formula & symmetry & functional & volume per atom [Å^3/atom] \\
\hline
HfZr$_3$SnO$_{10}$ & R3m, no. 160 & DFT-r2SCAN & 11 \\